RPBE gives Ag segregated at the Σ3 (112)[1-10] symmetric tilt grain boundary in fcc Cu (solute coverage of one atom per 0.63 nm²) (remark: only its sign in r2SCAN was checked against measurements) a Rice-Wang change in the work of separation per solute atom (negative if embrittling) (solute left where the cleavage finds it) of -0.15 eV.
ωB97M-V//r2SCAN+rVV10 predicts that the reaction Ru(EtCp)* + H2 → RuH(EtCp)* + H* (with that H on an atom that held the fragment) on methylated amorphous SiO2 (a model of SiOCH), with 2.8 Si-CH3 and 1.4 OH per nm², carrying the product of O-H* + Ru(EtCp)2 → O-Ru(EtCp)* + EtCpH (slab cell with a surface area of 1.45 nm²) (remark: not checked against measurements; one patch of a glass that a learned potential made; the precursor's own reaction is doubtful; the slab may have a lower form) has an activation barrier (from the adsorbed state) of 1.02 eV, a transition-state energy (relative to the separated reactants) of 0.52 eV and a reaction energy (from the separated reactants to the adsorbed products) of 0.32 eV.
r2SCAN+rVV10 gives a (001) slab in vacuum with 6 cation layers cleaved from bulk θ-Al2O3 (space group C2/m) (Miller indices based on a 11.8 × 2.9 × 5.6 Å unit cell, relaxed in-plane lattice constants, areas taken before relaxation, unpassivated) (remark: not checked against measurements) an energy of the crystal that it was cut from relative to the bulk α (corundum, R-3c) phase of 76.9 meV per cation.
DFT (r2SCAN) predicts that ZnO (P63mc) with Ca on 2.78% of the Zn sites (1.2×10²¹ cm⁻³) (periodic array of neutral dopants, at the undoped r2SCAN lattice, site symmetry 3m) (remark: not checked against measurements) has a mean nearest-neighbor distance of Ca of 2.186 Å, a shortest nearest-neighbor distance of Ca of 2.177 Å, a longest nearest-neighbor distance of Ca of 2.211 Å, a displacement of Ca from the lattice site of 0.03 Å and a mean nearest-neighbor distance of the replaced atom in the undoped host of 1.973 Å.
harmonic transition-state theory on rev-vdW-DF2 predicts that the reaction SiBrN(CH3)2* → SiN(CH3)2* + Br* on Si-terminated tetragonal WSi2(112) (remark: this method missed its lab check on barriers) has a log10 of the forward rate constant in s⁻¹ (200 °C) of 9.9, a log10 of the forward rate constant in s⁻¹ (300 °C) of 10.3, a log10 of the forward rate constant in s⁻¹ (400 °C) of 10.7 and a log10 of the backward rate constant in s⁻¹ (300 °C, per site at unit coverages) of 8.1.
DFT (r2SCAN) gives migration of the fluorine interstitial in hexagonal close-packed ruthenium metal (path: the lowest for long-range travel along one line) a migration barrier of 0.56 eV.
LAK on r2SCAN geometries predicts that an O atom (neighbours Zn at 1.93 Å (which has 4 O), Zn at 2.05 Å (4 O), In at 2.18 Å (6 O), In at 2.39 Å (6 O); 2.59 Å from the defect) at an O vacancy (charge 0; the missing O was bonded to 1 In, 1 Ga and 2 Zn; nearest metals Ga at 1.5 Å, Zn at 1.8 Å, In at 2.3 Å, Zn at 2.6 Å and Ga at 3.4 Å) in amorphous phase of InGaZnO4 (270 K/ps quench) (remark: such values missed their lab check; a learned potential made the glass; the structure isn't a minimum in HSE06; includes a lasting rearrangement of the glass; the sign means little, as η is near 1) has a quadrupole coupling C_Q of ¹⁷O of -1.22 MHz and a field-gradient asymmetry η of 0.98.
transition-state theory on r2SCAN+rVV10 gives the reaction [C5H7O2]* + Ru(PhEt)(Et-chd) → [C5H7O2]Ru(PhEt)* + Et-chd (Ru(PhEt)(Et-chd) = (1-ethyl-1,4-cyclohexadiene)(ethylbenzene)ruthenium) at a full inhibitor layer of acetylacetone (enol) (bound by Hacac → C5H7O2* + ½ H2; 3.4 per nm²) on bare (100) face of TiN (1.78 nm² periodic slab, gas held at 10 Pa) (remark: not checked against measurements; from a constrained structure, not a true saddle; with estimated vibrations) a Arrhenius activation energy of the reaction from the adsorbed state (250 °C) of 5.14 eV, a log10 of the prefactor of the reaction from the adsorbed state in s⁻¹ (250 °C) of 13.9, a log10 of the rate constant of the reaction from the adsorbed state in s⁻¹ (250 °C) of -35.6 and a log10 of the reaction probability per collision (250 °C) of -49.0.
ωB97M-V//ωB97X-D3(BJ) gives gaseous GeMe3(NH2) (name: aminotrimethylgermane) a change in the cation's energy on relaxing from the neutral's geometry of -0.64 eV.
rev-vdW-DF2 predicts that Ru occupying a single Si vacancy 0.6 Å below the δ-Ni2Si(100) surface with Ni termination (axis convention b < a < c) (remark: this method missed its lab check on pure metals; the clean slab may be magnetic) has a substitution energy (Ru taken from solid Ru, Si returned to solid Si) of 2.84 eV.
ωB97M-V//ωB97X-D3(BJ) gives gaseous SnMeBr (name: bromo(methyl)tin) a Sn 5p share of the extra electron's orbital in the relaxed anion of 92 %, a Br 4p share of the extra electron's orbital in the relaxed anion of 5 % and a root-mean-square radius of the extra electron's orbital in the relaxed anion of 2.1 Å.
r2SCAN+rVV10 gives the reaction [C4H9S]* + MoCl5 → Cl* + [C4H9S]MoCl4 at a full inhibitor layer of butanethiol (bound by BuSH + OH* → C4H9S* + H2O; 3.3 per nm²) on amorphous HfO2 with 6.7 OH per nm² (1.19 nm² cell) (remark: not checked against measurements; one patch of a glass that a learned potential made; the separated products may be too high) a reaction energy (from the separated reactants to the separated products) of -0.79 eV.